spinel MnCr2S4 (Fd-3m) by DFT-HSE06 -> theoretical Eg (direct) 2.58 eV
InMnBiO5 (Pbam) by r2SCAN+U -> G 57 GPa, Young's modulus 150 GPa